DFT results

Compound  Space group  Case  Method  Result
Dy3BeCrS7  P63  at 300 K  r²SCAN  phonon frequency at which cumulative κ_lat reaches 50% of the total 38 cm⁻¹; phonon frequency at which cumulative κ_lat reaches 90% of the total 156 cm⁻¹
Mg4V2O9  P-3c1  -  r²SCAN  Fröhlich α (electrons) 5.12; average longitudinal optical (LO) phonon energy 84 meV